[PET-MAD-S 1.6 (machine-learned potential)] rutile SnO2 (P42/mnm), +2.25% biaxial strain in the (001) plane, other dimensions held: strain energy = 14.73 meV/atom, average in-plane stress (tensile positive) = 8.126 GPa
[SevenNet-0 (machine-learned potential)] InBN2 (P-4m2), +1% biaxial strain in the (110) plane: strain energy = 1.502 meV/atom, average in-plane stress (tensile positive) = 2.315 GPa
[SevenNet-l3i5 (machine-learned potential)] Ir (iridium), strained +5.4% in shear between [001] and [110]: strain energy = 21.55 meV/atom, tangential stress = 8.775 GPa
[SevenNet-0 (machine-learned potential)] cubic rubidium sulfide, under biaxial strain of +1.6% in the (001) plane: strain energy = 1.934 meV/atom, average in-plane stress (tensile positive) = 0.478 GPa
[GFN1-xTB (tight binding)] wurtzite boron phosphide, under biaxial strain of -1.2% in the (112̄0) plane: strain energy = 4.545 meV/atom, average in-plane stress (tensile positive) = -5.161 GPa
[MACE-MPA-0 (machine-learned potential)] Ba₂N (dibarium nitride) (R3̄m, No. 166), under biaxial strain of +1.2% in the (0001) plane: strain energy = 2.065 meV/atom, average in-plane stress (tensile positive) = 0.757 GPa
[PET-OMat-S (machine-learned potential)] ZnSiN₂ (zinc silicon nitride) (R3̄m, No. 166), under biaxial strain of -2% in the (112̄0) plane: strain energy = 11.40 meV/atom, average in-plane stress (tensile positive) = -11.24 GPa
[DFT-PBEsol] normal spinel magnesium aluminate, under biaxial strain of -1.5% in the (001) plane: strain energy = 3.591 meV/atom, average in-plane stress (tensile positive) = -3.891 GPa
[DFT-PBEsol] dolomite CaMgC₂O₆, under biaxial strain of -3% in the (0001) plane: strain energy = 13.42 meV/atom, average in-plane stress (tensile positive) = -6.580 GPa
[GFN1-xTB (tight binding)] GeSiC₂ (R3m, No. 160), under biaxial strain of -1.2% in the (112̄0) plane: strain energy = 4.555 meV/atom, average in-plane stress (tensile positive) = -5.064 GPa
[DFT-PBE] ZrO₂ (zirconia) (P4₂/nmc, No. 137), +3% uniaxial deformation along [110], cell otherwise fixed: strain energy = 12.97 meV/atom, uniaxial tensile stress (negative in compression) = 12.17 GPa
[SevenNet-l3i5 (machine-learned potential)] MgHgS₂ (P4̄m2, No. 115), (001) biaxial strain, ε∥ = +2%, ε⊥ = 0: strain energy = 6.098 meV/atom, average in-plane stress (tensile positive) = 1.878 GPa
[CHGNet 0.3.0 (machine-learned potential)] MgZnO₂ (P4̄m2, No. 115), under biaxial strain of -1% in the (100) plane: strain energy = 1.282 meV/atom, average in-plane stress (tensile positive) = -1.702 GPa
[GFN1-xTB (tight binding)] α-tin (Fd3̄m, No. 227), (001) biaxial strain, ε∥ = -3%, ε⊥ = 0: strain energy = 25.55 meV/atom, average in-plane stress (tensile positive) = -4.226 GPa
[PET-OMat-S (machine-learned potential)] TiSb2 (I4/mcm), +1.5% biaxial strain in the (001) plane, other dimensions held: strain energy = 5.487 meV/atom, average in-plane stress (tensile positive) = 2.553 GPa
[DFT-PBEsol] 2H-zinc sulfide, under biaxial strain of -0.8% in the (0001) plane: strain energy = 1.505 meV/atom, average in-plane stress (tensile positive) = -1.295 GPa
[PET-MAD-S 1.6+D3(BJ) (machine-learned potential)] rhombohedral perovskite potassium niobate, under biaxial strain of -1.5% in the (0001) plane: strain energy = 4.851 meV/atom, average in-plane stress (tensile positive) = -4.136 GPa
[DFT-PBE] c-boron nitride, uniaxial strain ε = +1.5% along [110]: strain energy = 3.359 meV/atom, uniaxial tensile stress (negative in compression) = 12.61 GPa
[PBEsol+D3(BJ)] Al₂PSb (P4̄m2, No. 115), uniaxial strain ε = +1.2% along [110]: strain energy = 0.683 meV/atom, uniaxial tensile stress (negative in compression) = 0.819 GPa
[GFN1-xTB (tight binding)] Al2PAs (P3m1), +1.2% biaxial strain in the (0001) plane: strain energy = 2.822 meV/atom, average in-plane stress (tensile positive) = 1.732 GPa
[PW91] SnSi3 (P-4m2), -2.4% uniaxial strain along [100]: strain energy = 5.491 meV/atom, uniaxial tensile stress (negative in compression) = -3.108 GPa
[Vashishta (force field)] InP (indium phosphide), uniaxial strain ε = -1.5% along [111]: strain energy = 1.671 meV/atom, uniaxial tensile stress (negative in compression) = -1.394 GPa
[PET-MAD-S 1.6 (machine-learned potential)] AlB2-type zirconium diboride, uniaxial strain ε = +1.6% along [112̄0]: strain energy = 3.122 meV/atom, uniaxial tensile stress (negative in compression) = 6.052 GPa
[DFT-PBE] fluorite-type PtGa2 (Fm-3m), -2% biaxial strain in the (110) plane (remark: doubtful): strain energy = 8.237 meV/atom